DFT results

ωB97M-V//ωB97X-D3(BJ) run on gaseous SiCl3(OSiH3), name: trichloro(siloxy)silane finished: Cl 3p share of the extra electron's orbital in the relaxed anion = 38 %, Si 3s share of the extra electron's orbital in the relaxed anion = 29 %, Si 3p share of the extra electron's orbital in the relaxed anion = 25 %, share of the extra electron's orbital in the relaxed anion that lies outside the free atoms' occupied shells = 4 %, root-mean-square radius of the extra electron's orbital in the relaxed anion = 2.1 Å
ωB97M-V//ωB97X-D3(BJ) run on gaseous Cl2, name: chlorine finished: Cl 3p share of the extra electron's orbital in the relaxed anion = 98 %, root-mean-square radius of the extra electron's orbital in the relaxed anion = 1.7 Å